DFT results

Calculations on an O atom (bonded to H, and to 3 Co of the surface) of intact adsorbed OH on adsorbate-free Co(0001) (coverage = 1.19/nm2) with PBEsol ΔSCF on r2SCAN+rVV10 geometries yield an O 1s core-level binding energy (CLBE, Fermi-level reference, aligned to one measured peak) of 531.81 eV.

With HSE06 ΔSCF on r2SCAN+rVV10 geometries, we obtain for an O atom (in C6H18N3O3Ti; bonded to H and O; donating an H bond to O) of the adsorbed product of the step O-Ti(NMe2)3* + O3 → O-Ti(NMe2)2(NMeCH2-OOOH)* (earlier: Ti(NMe2)4 binds at O-H and loses NMe2 as HNMe2) on hydroxyl-covered anatase TiO$_2$(001) with a terminal OH density of 4.7 × 10¹⁴ cm⁻² (coverage = 0.78/nm2) (remark: its lab check passed, but had no case like this; the real surface's full reconstruction is left out; the product may have lower forms; less sure, as electrons probably drifted into a level that the hole pulls down) an O 1s core-level binding energy (CLBE, from the surface's pre-adsorption vacuum level, aligned to one measured peak) of 539.23 eV and an O 1s CLS relative to the substrate component of 3.48 eV.

Calculations on a surface O atom (bonded to H and Si, and to Ni of the adsorbate; 0.4 Å below the adsorbate-free surface's top heavy atom) beside the adsorbed product of the step O-H* + Ni(iPr-amd)2 → O-Ni(iPr-amd)* + HiPr-amd (iPr-amd = N,N'-diisopropylacetamidinato) on (101) surface of α-cristobalite SiO$_2$ with a single-silanol density of 4.9 nm⁻² (coverage = 0.61/nm2) with r2SCAN ΔSCF on r2SCAN+rVV10 geometries (remark: its lab check passed, but had no case like this; the product may have lower forms) yield an O 1s core-level binding energy (CLBE, from the surface's pre-adsorption vacuum level, aligned to one measured peak) of 539.20 eV, an O 1s CLS relative to the substrate component of 1.23 eV, an O 1s initial-state shift vs. the substrate line of 1.27 eV and a final-state component of the O 1s CLS (referenced to the substrate line) of -0.04 eV.

With HSE06 ΔSCF on r2SCAN+rVV10 geometries, we obtain for an O atom (in C6H19N3OTa; bonded to H and Ta, and to 2 La of the surface; donating an H bond to O) of the adsorbed product of the step O-Ta(NMe2)4* + H2O → O-Ta(NMe2)3(OH)* + HNMe2 (earlier: Ta(NMe2)5 binds at O-H and loses NMe2 as HNMe2) on hydroxylated hexagonal La$_2$O$_3$(0001) surface at a coverage of 10.0 OH nm⁻² (coverage = 0.83/nm2) (remark: its lab check passed, but had no case like this; one of several forms of this termination; the surface is metastable, as it has a lower form; the product may have lower forms; a little less sure, as it converged slowly) an O 1s core-level binding energy (CLBE, from the surface's pre-adsorption vacuum level, aligned to one measured peak) of 534.67 eV.

Calculations on a surface O atom (bonded to 5 Mg, and to Ti of the adsorbate; 0.2 Å above the adsorbate-free surface's top heavy atom) beside the adsorbed product of the step TiCl4 → TiCl3* + Cl* on clean MgO(100) (coverage = 0.71/nm2) with r2SCAN ΔSCF on r2SCAN+rVV10 geometries (remark: its lab check passed, but had no case like this; the product may have lower forms) yield an O 1s core-level binding energy (CLBE, from the surface's pre-adsorption vacuum level, aligned to one measured peak) of 534.58 eV, an O 1s CLS relative to the substrate component of 0.71 eV, an O 1s initial-state shift vs. the substrate line of 1.37 eV and a final-state component of the O 1s CLS (referenced to the substrate line) of -0.66 eV.

Calculations on a surface O atom (bonded to Hf, and to W of the adsorbate; 0.2 Å above the adsorbate-free surface's top heavy atom) beside reacted WCl6 (split into Cl5W (on Hf and O) and Cl (on Hf)) on HfO$_2$($\bar{1}$11) (monoclinic, hydroxylated, 2.3 terminal OH nm⁻² + 2.3 bridging OH nm⁻²) (coverage = 0.76/nm2) with PBEsol ΔSCF on r2SCAN+rVV10 geometries (remark: its lab check passed, but had no case like this; other products may be lower; less sure, as electrons probably drifted into a level that the hole pulls down) yield an O 1s core-level binding energy (CLBE, from the surface's pre-adsorption vacuum level, aligned to one measured peak) of 536.62 eV and an O 1s CLS relative to the substrate component of 1.27 eV.

With r2SCAN ΔSCF, we obtain for an O atom (bonded to 1 Al at 1.76 Å and 2 Mo at 2.06 to 2.10 Å; 3.6 Å from the defect's centre; 1.9 Å into the amorphous Al2O3 from the electrode's outer plane) at interstitial C (in the electrode's outer plane) in a stack of a-Al$_2$O$_3$ between two Mo(110) contacts (6.2 extra O/nm²) (remark: atoms' shifts narrowly missed their lab check; one small model of the interface; the stack has a lower, rebuilt form; includes a wider rearrangement of the stack; the oxide's binding energies are probably too high) an O 1s XPS peak position in binding energy (E$_F$ = 0, calibrated to one measured peak) of 530.23 eV.

With HSE06 ΔSCF on r2SCAN+rVV10 geometries, we obtain for an O atom (in a molecule with no bond to the surface; bonded to C; one of 3 alike) of intact adsorbed tricarbonyl(1,3-cyclohexadiene)ruthenium on hydroxylated α-Al$_2$O$_3$(0001) slab carrying 15.3 bridging OH groups per square nanometer of surface (coverage = 0.73/nm2) (remark: its lab check passed, but had no case like this) an O 1s core-level binding energy (CLBE, from the surface's pre-adsorption vacuum level, aligned to one measured peak) of 538.35 eV and an O 1s CLS relative to the substrate component of 4.19 eV.

With HSE06 ΔSCF on r2SCAN+rVV10 geometries, we obtain for an O atom (bonded to H and C) of intact adsorbed HCOOH on bare InP(110) (coverage 0.68 per nm²) (remark: its lab check passed, but had no case like this; less sure, as electrons probably drifted into a level that the hole pulls down) an O 1s core-level binding energy (CLBE, from the surface's pre-adsorption vacuum level, aligned to one measured peak) of 538.86 eV.

With PBEsol ΔSCF on r2SCAN+rVV10 geometries, we obtain for an O atom (in HOZn; bonded to H and Zn, and to Zn of the surface) of the adsorbed product of the step O-ZnMe* + H2O → O-Zn(OH)* + CH4 (earlier: ZnMe2 binds at O-H and loses Me as CH4) on hydroxylated wurtzite ZnO(0001) (5.6 bridging OH/nm²) (coverage = 0.92/nm2) (remark: its lab check passed, but had no case like this; the slab has an unscreened polarization field; the slab's own field lowers the top's lines by roughly 0.2 eV against the substrate's; the product may have lower forms) an O 1s core-level binding energy (CLBE, from the surface's pre-adsorption vacuum level, aligned to one measured peak) of 534.72 eV and an O 1s CLS relative to the substrate component of 1.20 eV.

Calculations on an O atom (bonded to C, and to Ga of the surface; O-C 1.25 Å, O-surface Ga 1.98 Å) of intact adsorbed Mo(CO)6 on clean β-Ga$_2$O$_3$(010) surface (coverage = 0.73/nm2) with r2SCAN ΔSCF on r2SCAN+rVV10 geometries (remark: its lab check passed, but had no case like this; the surface is metastable, as it has a lower form) yield an O 1s core-level binding energy (CLBE, from the surface's pre-adsorption vacuum level, aligned to one measured peak) of 538.15 eV, an O 1s CLS relative to the substrate component of 1.81 eV, an O 1s initial-state shift vs. the substrate line of 1.47 eV and a final-state component of the O 1s CLS (referenced to the substrate line) of 0.34 eV.

Calculations on a surface O atom (bonded to Ga, and to Si of the adsorbate; 0.4 Å below the adsorbate-free surface's top heavy atom; one of 2 alike) beside the adsorbed product of the step O-H* + O-SiCl3* → (O)2SiCl2* + HCl (earlier: SiCl4 binds at O-H and loses Cl as HCl) on OH-terminated amorphous InGaZnO$_4$ (6.9 OH nm⁻²) (coverage = 0.86/nm2) with PBEsol ΔSCF on r2SCAN+rVV10 geometries (remark: its lab check passed, but had no case like this; one small patch, and a learned potential made the glass; the surface is metastable, as it has a lower form; the product may have lower forms) yield an O 1s core-level binding energy (CLBE, from the surface's pre-adsorption vacuum level, aligned to one measured peak) of 536.04 eV and an O 1s CLS relative to the substrate component of 1.39 eV.

With PBEsol ΔSCF on r2SCAN+rVV10 geometries, we obtain for an O atom (in CH4GaO; bonded to H and Ga; accepting an H bond from O) of the adsorbed product of the step O-GaMe2* + H2O → O-GaMe(OH)* + CH4 (earlier: GaMe3 binds at O-H and loses Me as CH4) on hydroxylated bixbyite In2O3(111), with 3.4 bridging OH per nm² (coverage 0.56 per nm²) (remark: its lab check passed, but had no case like this; the product may have lower forms) an O 1s core-level binding energy (CLBE, from the surface's pre-adsorption vacuum level, aligned to one measured peak) of 536.14 eV and an O 1s CLS relative to the substrate component of 2.08 eV.

Calculations on an O atom (in C3H9OSi; bonded to Si, and to Zr of the surface) of reacted SiMe3(OH) (split into C3H9OSi (on Zr) and H (on O)) on clean monoclinic ZrO$_2$($\bar{1}$11) surface (coverage = 0.75/nm2) with PBEsol ΔSCF on r2SCAN+rVV10 geometries (remark: its lab check passed, but had no case like this; other products may be lower) yield an O 1s core-level binding energy (CLBE, from the surface's pre-adsorption vacuum level, aligned to one measured peak) of 535.27 eV and an O 1s CLS relative to the substrate component of -0.07 eV.

Calculations on a surface O atom (bonded to H and Ge, and to In of the adsorbate; 0.3 Å above the adsorbate-free surface's top heavy atom) beside reacted InMe3 (split into C2H6In (on O) and CH3 (on Ge)) on Ge(100)-(2×1) slab with one OH at the same end of every dimer in a row and one H at the opposite end (coverage = 0.78/nm2) with r2SCAN ΔSCF on r2SCAN+rVV10 geometries (remark: its lab check passed, but had no case like this; other products may be lower) yield an O 1s core-level binding energy (CLBE, from the surface's pre-adsorption vacuum level, aligned to one measured peak) of 536.81 eV.

Calculations on an O atom (in C11H10Co2O5; bonded to C; one of 5 alike) of the adsorbed product of the step CCTBA → CO* + C11H10Co2O5* (CCTBA dissociates at its Co-C bond) on adsorbate-free Al(111) (coverage = 0.91/nm2) with PBEsol ΔSCF on r2SCAN+rVV10 geometries (remark: its lab check passed, but had no case like this; the product may have lower forms) yield an O 1s core-level binding energy (CLBE, Fermi-level reference, aligned to one measured peak) of 532.95 eV.

With r2SCAN ΔSCF on r2SCAN+rVV10 geometries, we obtain for an O atom (bonded to C and Ru, and to Ru of the surface; O-C 1.39 Å, O-Ru 2.08 Å, O-surface Ru 2.04 Å) of intact adsorbed Ru(acac)3 on adsorbate-free Ru(0001) (coverage = 0.63/nm2) (remark: its lab check passed, but had no case like this; partly dissociated, with a bond stretched by over 18%) an O 1s core-level binding energy (CLBE, Fermi-level reference, aligned to one measured peak) of 531.17 eV.